K8AgAuBr6 in Immm by DFT (PBEsol) (remark: doubtful) => m$_h$* (harmonic average over directions) 1.617 m_0